Simulation summary

AlSb in No. 216, APB on (110), after sliding sideways from the ideal structure, with 2×10²⁰ free electrons per cm³
functional: PBEsol on r2SCAN geometries
remark: not checked against measurements
planar fault energy: 388 mJ/m²